Within DFT (PBEsol), La₂Ni₂O₃N (space group Fmmm) (remark: doubtful: the cell and its end members may not have kept one structure) is found to have an energy of mixing from LaNiO2 and LaNiN2 in the P4/mmm structure of -34.45 meV/atom.